* Sn2Te3 (Pnma): HSE06+D3 density 6.93 g/cm³, energy above competing phases 47 meV/atom
* K$_2$DyCO$_7$P (P2$_1$/m): r2SCAN density 3.30 g/cm³, energy above competing phases 56 meV/atom
* AsTe (Fm$\bar{3}$m): r²SCAN+rVV10 ratio of the second-greatest to the greatest of the three principal plasma energies 1, share of sunlight that a flat surface absorbs 5 %, transmittance of daylight through a film 200 nm thick 0.00 %, plasmonic quality −ε1/ε2 at 555 nm 5.32, reflectance at 555 nm 94 %, contrast of the reflectance between polarisations at 555 nm 0 points
* Si$_2$BP (I$\bar{4}$2d), temperature: 900, bands: hse06, carriers: electrons, doping: 19: perturbation theory (r²SCAN) electronic permittivity, as AMSET was given it 10.3
* ZnAlAsSe (Pmm2), (112) surface: r2SCAN surface energy 0.61 J/m2
* BeZn$_3$Te$_4$ (P$\bar{4}$3m): HSE06 computed band gap 2.68 eV
* potassium dysprosium telluride (KDyTe2) (R-3m, #166), (10-17) face: r2SCAN surface energy 0.36 J/m2
* Ba$_3$Si$_2$As$_4$ (C2/c): r²SCAN with independent particles and HSE06's gap spread of the onset of absorption between polarisations 0.19 eV, electronic permittivity by independent particles 8.70, limiting solar efficiency of a film 500 nm thick 23.5 %, absorption coefficient at 589 nm 10.53 per μm
* stannite-type SnHgCu$_2$Te$_4$: r²SCAN+rVV10 density 6.68 g/cm³, energy above competing phases 2 meV/atom, cohesive energy 2.98 eV/atom, states at Fermi level 0.03 per eV per atom [expt.: density 6.66 g/cm³ (tetragonal, directly measured, not X-ray)]
* AgCd2GaS4 (Pmn21): r2SCAN hydrostatic piezoelectric coefficient 0.9 pC/N, least principal strain coefficient in a field along the polar axis -4.6 pC/N, largest piezoelectric shear coefficient 12.2 pC/N, largest coupling of a shear thickness vibration 4.1 %
* MgBa$_2$H$_6$ (P$\bar{3}$m1): HSE06 magnetic moment 0.00 μB/atom
* Ga$_2$Sr$_2$O$_5$ (Pbca): r²SCANh computed least direct gap 4.66 eV, computed band gap with spin-orbit coupling 4.66 eV, density 5.11 g/cm³, energy above competing phases -1 meV/atom
* Sb2SeS2 (R-3m): r²SCAN's bands fitted to HSE06's (with spin-orbit coupling) band gap of the bands used, in HSE06 with spin-orbit coupling 0.56 eV
* Li$_5$NCl$_2$ (R$\bar{3}$m): HSE06 computed least direct gap 3.15 eV
* CIPS (CuInP2S6) (Cc): AMSET without the carriers' screening of phonons (r²SCAN's bands fitted to HSE06's, with spin-orbit coupling) share of polar phonons in the pure crystal's scattering of electrons at 900 K 93 %, ratio of the best axis's peak power factor with electrons at 900 K by AMSET to the worst axis's at that doping 3.1, peak power factor with electrons at 900 K by AMSET along the best axis 4.3 μW/(cm K²), conductivity with 10¹⁹ electrons per cm³ at 900 K by AMSET 20 S/cm, mobility with 10¹⁹ electrons per cm³ at 900 K by AMSET 12 cm²/(V s)
* AuScSi (P$\bar{6}$m2), (20$\bar{2}$3) face: r2SCAN surface energy 1.51 J/m2